Computed values

With RPBE at r2SCAN's lattice, we obtain for P on Te's site in zinc-blende CdTe [F-43m] (charge -1, Td symmetry) a mean distance from P to 4 Cd neighbours (for the defect's P, 64-site cell, one k-point) of 2.514 Å.